amorphous SiO2 with 4.1 OH per nm², band of the antisymmetric deformation of CH3 bonded to C (mixed with the scissor of CH2 bonded to C and N; antisymmetric deformation of CH3 bonded to N; 6 modes per cell) at the reacting site after the step O-H* + Hf(NEtMe)4 → O-Hf(NEtMe)3* + HNEtMe, 1.5 nm² cell by r²SCAN+rVV10 (remark: such values missed their lab check in r2SCAN+rVV10; one small patch, and a learned potential made the glass; the product may have lower forms) → intensity-weighted centroid of the harmonic frequencies 1480 1/cm, harmonic vibrational frequency upon H-to-D isotopic substitution 1062 1/cm
clean Si(001)-2×1, band of the antisymmetric Si-H stretch of SiH3 bonded to Si (one mode per cell) at the reacting site after the step Si2H6(g) → Si2H5* + H* (at the two atoms of one dimer (bare Si and bare C)), 2.4 nm² cell by rev-vdW-DF2 (remark: the product may have lower forms) → ν̃_harm 2145 1/cm